Calculated properties

Q: What does PBEsol give for tetragonal (P42/nmc) HfO2 with Al on 6.25% of the cation sites and compensating vacancies on 1.56% of the O sites (clamped to the polar phase's (001) plane at -2% biaxial strain, in its own lowest orientation, one quasi-random Hf30Al2O63 cell) (remark: the same calculation in r2SCAN+rVV10 missed its lab check; the tetragonal cell is distorted, and is tetragonal only on average)?
A: The energy above the polar Pca2_1 film is 16.0 meV per formula unit.